First-principles data

Crystal & System & Theory & Remark & Change in the ferromagnetic slab's spin magnetic moment on monolayer formation [μB per molecule] \\
\hline
bare Co(0001) & ordered monolayer of the alcohol C4H10O (R-OH → RO* + ½ H2, R = butyl), 5.44 molecules per nm², 2 per cell & BEEF-vdW on rev-vdW-DF2 geometries & not checked against measurements; uncertain by about 0.2 μB & 0.1 \\